Ag1 F8 Sr2 Zn1 in P$\bar{1}$, triclinic | r2SCAN | total magnetic moment per atom: 0.08 μ_B/atom
F6 Hg1 K1 Pd1 in C2, monoclinic | r2SCAN | total magnetic moment per atom: 0.11 μ_B/atom